Computed values

Crystal & Space group & Method & Result \\
\hline
C14H18CuMo4N10O13 & P-1 & r2SCAN+rVV10 & volume 10.1 Å³/atom \\
Rh5Zn2Sn & I4/mmm & r2SCAN & mean Bader charge (Rh) -0.35 e; mean Bader charge (Zn) 0.42 e; mean Bader charge (Sn) 0.93 e \\
HfCu4Zn5 & P4/mmm & r2SCAN & states at the Fermi level 0.35 per eV per atom \\
Sr2PtAg3 & Cm & r2SCAN & mean Bader basin volume (Sr) 19.5 Å³; mean Bader basin volume (Pt) 30.3 Å³; mean Bader basin volume (Ag) 25.5 Å³ \\
Ag14AlSn & Amm2 & r2SCAN & mean Bader basin volume (Ag) 17.7 Å³; mean Bader basin volume (Al) 13.0 Å³; mean Bader basin volume (Sn) 20.6 Å³ \\
ordered Cs0.5Li0.5AmO2 & Cmcm & r2SCAN & plasma frequency 0.34 eV; rms Fermi velocity 0.74 ×10⁵ m/s; resistivity times mean free path 345 ×10⁻¹⁶ Ω m²; lowest plasma frequency 0.30 eV; highest plasma frequency 0.40 eV; resistivity times mean free path along best axis 312 ×10⁻¹⁶ Ω m² \\
Sc3Zn3C & Fd-3m & r2SCAN & mean Bader charge (Sc) 1.58 e; mean Bader charge (Zn) -0.77 e; mean Bader charge (C) -2.41 e \\
IrAu2Zn8 & Immm & r2SCAN & states at Fermi level with spin-orbit coupling 0.26 per eV per atom \\
MoPd2Au & R-3m & r2SCAN & unscreened plasma energy of free electrons 6.65 eV; least unscreened plasma energy over polarisations 4.83 eV; lowest plasmon 9.80 eV; plasmonic quality −ε1/ε2 at 633 nm 0.36; sunlight absorbed by an opaque piece 30 %; daylight through a 10 nm film 18 % \\
Li2Eu5O8 & C2/m & HSE06 & theoretical least direct gap 0.54 eV \\
Sn4Sb3 & R-3m & r2SCAN+rVV10 & nearest neighbours (Sn–Sb) 2.96 Å \\
ZrTi2GaC & P4/mmm & r2SCAN & bulk modulus 152 GPa \\